At the DFT-r2SCAN level, the LiLuTe2 (11-20) surface (No. 166) (6.3 Å thick) shows an EA of 3.6 eV.

According to DFT-r2SCAN, the neutral osmium self-interstitial (Os(i)) in BaOsFeO6 (No. 149) (27 atoms per supercell) (remark: doubtful) has a maximum displacement of a host atom from its unrelaxed position of 0.766 Å.

According to DFT-r2SCAN, neutral tin on the silicon site (Sn(Si)) (site 5 of 7) in Si7GeSn6 (No. 44) (28 atoms per supercell) has a mean radial shift ⟨Δr⟩ of the defect's first neighbours (negative if inward) of 0.149 Å and a maximum displacement of a host atom from its unrelaxed position of 0.152 Å.

According to DFT-HSE06, a neutral Al vacancy in a sheet of AlGeTe3 (40-atom cell) has an ionisation energy of 5.5 eV.

According to vdW-DF3-opt1, Rh2AgZn3 (No. 65) has an average DOS within approximately ±0.4 eV of the Fermi level of 0.240 states/eV per atom.

At the PET-OMat-S (machine-learned potential) level, Ca2Rh (No. 140) shows an arithmetic mean of the Voigt and Reuss shear moduli of 19.29 GPa, a Young's modulus (Voigt–Reuss–Hill average) of 50.35 GPa, a C11 of 73.34 GPa, a C12 of 35.96 GPa, a C13 of 21.68 GPa and a C33 of 82.07 GPa.

According to EV93, a substitutional manganese impurity at the scandium site (Mn(Sc)) in ScIn2AlO6 (No. 12) (1 of 4 replaced) has a calculated HOMO-LUMO energy gap ΔEHL of 0.931 eV.

According to HSE06+D3, Mg3CdSn2O6 (Pm) has a lattice parameter a of 6.526 Å, a b of 4.134 Å and a unit-cell edge length c of 6.767 Å.

According to r2SCAN+D3(BJ), TaSn3S2Se6 (No. 10) has an average layer spacing d_avg of 6.122 Å.

At the PET-OMat-S (machine-learned potential) level, a substitutional aluminum impurity at the silicon site (Al(Si)) in MgNiSi (No. 139) (1 of 10 replaced) shows a ΔE_sub of 0.6 eV.

At the DFT-r2SCAN level, Sn substituting for Sb in HfTiSb (P4/nmm) (1 in 8) shows a ΔE_sub of 0.4 eV.

According to AM05, FeNiGe (No. 189) has a net magnetic moment μ of 0.7 μB per atom.

At the DFT-r2SCAN level, Pd4Cu5 (No. 139) shows a lattice parameter a of 8.059 Å, a unit-cell edge length c of 3.641 Å, a density of 10.44 g/cm³, a nearest-neighbor distance averaged over all atoms of 2.601 Å and a separation of the closest pair of atoms of 2.572 Å.

According to DFT-PBEsol, the Y2Rh2Zn (100) surface (No. 15) (14.3 Å thick) has a specific surface energy of 1.5 J/m2.

According to DFT-HSE06, a slab cut parallel to the (010) plane of Cs2Se (cesium selenide) (≈10 Å thick, Cs → Tl substitution at the outermost Cs sites) has a calculated band gap of 2.6 eV.

According to DFT-HSE06, a substitutional gallium impurity at the indium site (Ga(In)) in Ni3Sn-type Ni3In (1 of 6 replaced) has an average DOS within approximately ±0.4 eV of the Fermi level of 0.277 states/eV per atom, a spin polarisation near the Fermi level of -15.17 %, a total spin magnetic moment of the cell of 12.24 Bohr magnetons and a maximum atom-resolved spin moment of 0.870 Bohr magnetons.

According to r2SCAN+rVV10, a neutral calcium monovacancy (V(Ca)) in CaNiCuSi2 (No. 119) (25-atom simulation cell, with respect to the elemental phases) has an E_form of 3.9 eV.

According to DFT-PBEsol, Sr2ScBiO6 (No. 148) has a lowest ω_opt(Γ) (< 0 if imaginary) of -41.36 cm⁻¹.

At the DFT-PBEsol level, Ru2Co8In5Ga (I4/mmm) shows a density of 10.04 g/cm³, a nearest-neighbor distance averaged over all atoms of 2.571 Å, a lattice parameter a of 4.204 Å, a unit-cell edge length c of 24.66 Å, an average distance d_avg from Ga to the 12 nearest atoms of 2.695 Å and an average distance d_avg from In to the 12 nearest atoms of 2.761 Å.

According to DFT-r2SCAN, Pd3Cu3Ga2 (No. 47) has a lattice parameter a of 3.838 Å, a b of 3.916 Å and a unit-cell edge length c of 7.159 Å.

According to HSE12s, Ba2CaLaTe4 (P2/m) has a calculated band gap of 0.0 eV.

According to DFT-HSE06, a slab cut parallel to the (10-11) plane of Zn4Al (around 10 Å thick, {733} surface in the parent cubic setting, substitutional Ag on the outermost Zn sites) has a calculated band gap of 0.0 eV.

At the rev-vdW-DF2 level, Sr2Ir2InSi (P4mm) shows an average DOS within approximately ±0.4 eV of the Fermi level of 0.472 states/eV per atom.

According to v2-sregTM, neutral niobium on the zirconium site (Nb(Zr)) in ZrNb2N3 (No. 187) (48 atoms per supercell) has an average DOS within approximately ±0.4 eV of the Fermi level of 0.303 states/eV per atom.

At the DFT-HSE06 level, a slab cut parallel to the (010) plane of TiNb3Ga2 (~13 Å thick, indexed on the ordered crystal's axes) shows a calculated band gap of 0.0 eV.

At the r2SCAN+SOC level, the BaPdIn (010) surface (No. 12) (7.1 Å thick) shows an average DOS within approximately ±0.2 eV of the Fermi level of 0.531 states/eV per atom.

At the DFT-PBEsol level, a substitutional yttrium impurity at the hafnium site (Y(Hf)) (site 1 of 2) in CaHf3Pd12 (No. 123) (1 of 6 replaced) shows a ΔE_sub of 0.2 eV.

According to DFT-r2SCAN, a substitutional tantalum impurity at the niobium site (Ta(Nb)) in NbIr2Rh (No. 123) (12.5% Ta doping) has an average DOS within approximately ±0.4 eV of the Fermi level of 0.426 states/eV per atom.

According to DFT-r2SCAN, a substitutional oxygen impurity at the fluorine site (O(F)) (1-fold site) in CsSbF4 (cesium tetrafluoroantimonate(III)) (No. 5) (1 of 16 replaced) has a total spin magnetic moment of the cell of 1 Bohr magnetons and a maximum atom-resolved spin moment of 0.189 Bohr magnetons.

According to DFT (LDA), the (0001) surface plane of Co (cobalt) (No. 191) (8.8 Å thick) has a net magnetic moment μ of 1.6 μB per atom.

At the vdW-DF2 level, a substitutional zirconium impurity at the titanium site (Zr(Ti)) in Heusler TiCo2Ga (1 of 8 replaced) shows an average DOS within approximately ±0.4 eV of the Fermi level of 0.573 states/eV per atom, a spin polarisation near the Fermi level of 43.46 %, a total spin magnetic moment of the cell of 7.941 Bohr magnetons and a maximum atom-resolved spin moment of 0.571 Bohr magnetons.

At the PET-OMat-S (machine-learned potential) level, neutral gold on the cobalt site (Au(Co)) in ScCo4Au (No. 216) (24-atom simulation cell, with respect to the elemental phases) shows an E_form of 0.2 eV.